First-principles data

Within PBEsol+SOC, the AlMn2Si(100) surface (space group #139) (3.7 Å film) is found to have a work function of 4.48 eV.
Within r2SCAN+D3(BJ), the Br2I4Rb2Tc(110) surface (space group #12) (12.3 Å film) is found to have a work function of 5.39 eV.
Within GGA-PBEsol, the Al2IrLa(11-20) surface (space group #160) (4.4 Å film) is found to have a work function of 2.95 eV.
Within r²SCAN, the As8IrPd3(0001) surface (space group #148) (3.5 Å film) (remark: doubtful: the cells may differ in a second way, such as a distortion that only some of them made, so their differences needn't come from the stated change) is found to have a work function of 4.92 eV.